compound, case, theory, remark, result
"Ru(CH2CHCH2)2 + SiH2Cl2 → RuH(CH2CHCH2)2(SiHCl2) (gas phase, oxidative addition)", -, r2SCAN-D4//ωB97X-D3(BJ), the same calculation in ωB97M-V missed its lab check on transition metals' reaction enthalpies, reaction enthalpy at 298 K -189.1 kJ/mol
ligand redistribution HfI4(g) + BH3(g) → HfHI3(g) + BH2I(g), -, ωB97M-V//ωB97X-D3(BJ), not checked against measurements, reaction enthalpy at 298 K 111.9 kJ/mol; Gibbs energy of reaction at 100 °C and 1 bar 97.2 kJ/mol; Gibbs energy of reaction at 200 °C and 1 bar 92.6 kJ/mol; Gibbs energy of reaction at 300 °C and 1 bar 87.7 kJ/mol; Gibbs energy of reaction at 400 °C and 1 bar 82.7 kJ/mol
the gas-phase reaction NiCp(NO) → Ni(NO) + Cp, -, RPBE//PBE0-D3(BJ), not checked against measurements, reaction enthalpy at 298 K 377.0 kJ/mol
gas-phase reaction Al(C2H5)F2 → Al(CH2)F2 + CH3, -, r2SCAN+rVV10//PBE0-D3(BJ), not checked against measurements, reaction enthalpy at 298 K 316.6 kJ/mol
gas-phase reaction TiI4 + H2 → TiHI3 + HI, -, ωB97M-V//PBE0-D3(BJ) in PySCF, not checked against measurements, reaction enthalpy at 298 K 144.9 kJ/mol
the gas-phase reaction CH3N(CH3)CHCH2 → HN(CH3)2 + C2H2, -, PBE0-D3(BJ), not checked against measurements, reaction enthalpy at 298 K 191.4 kJ/mol; reaction entropy at 298 K and 1 bar 146 J/(mol K)
gas-phase reaction AlH2(CH3) → AlH(CH2) + H2, -, r2SCAN-D4//PBE0-D3(BJ), not checked against measurements, reaction enthalpy at 298 K 271.4 kJ/mol
the gas-phase protolysis In(CH3)3 + CH3OH → In(CH3O)(CH3)2 + CH4, -, PBE0-D3(BJ)//ωB97X-D3(BJ), -, reaction enthalpy at 298 K -66.5 kJ/mol
gas-phase reaction CH3C(CH2)NH2 → CH3C(CH2)NH + H, -, rev-vdW-DF2//PBE0-D3(BJ), -, reaction enthalpy at 298 K 371.2 kJ/mol
gas-phase reaction NHNH → NHN + H, -, rev-vdW-DF2//PBE0-D3(BJ), not checked against measurements, reaction enthalpy at 298 K 259.5 kJ/mol
gas-phase reaction CH2CHNCH2 → CH2NH + C2H2, -, CCSD(T)//PBE0-D3(BJ), not checked against measurements, reaction enthalpy at 298 K 148.7 kJ/mol
the gas-phase reaction CH3C(O)NCH2 → CH2NCO + CH3, -, ωB97M(2)//PBE0-D3(BJ), -, reaction enthalpy at 298 K 298.4 kJ/mol
gas-phase addition of SiH4 to OsO4 to form OsO3(SiH3)(OH), -, ωB97M-V//ωB97X-D3(BJ), "not checked against measurements; a species has a lower, rearranged form", reaction enthalpy at 298 K 7.2 kJ/mol; Gibbs energy of reaction at 100 °C and 1 bar 52.6 kJ/mol; Gibbs energy of reaction at 200 °C and 1 bar 64.9 kJ/mol; Gibbs energy of reaction at 300 °C and 1 bar 76.9 kJ/mol; Gibbs energy of reaction at 400 °C and 1 bar 88.7 kJ/mol
the gas-phase reaction In(OEt)3 + H2O → In(OH)(OEt)2 + EtOH, -, ωB97M-V//PBE0-D3(BJ), not checked against measurements, reaction enthalpy at 298 K 0.9 kJ/mol; Gibbs energy of reaction at 298 K and 1 bar -7 kJ/mol; Gibbs energy of reaction at 500 K and 1 bar -14 kJ/mol; Gibbs energy of reaction at 700 K and 1 bar -22 kJ/mol
the gas-phase reaction Ni(dmap)2 → Ni(CH3NCH2CH(CH3)O)(dmap) + CH3, dmap: 1-dimethylamino-2-propoxide, RPBE//PBE0-D3(BJ), not checked against measurements; a ground state's spin is unsure, reaction enthalpy at 298 K 195.3 kJ/mol
the gas-phase ligand exchange Ta(CH3)3Cl2 + Al(CH3)3 → Ta(CH3)4Cl + Al(CH3)2Cl, -, PW6B95-D3(BJ)//ωB97X-D3(BJ), not checked against measurements, reaction enthalpy at 298 K 26.6 kJ/mol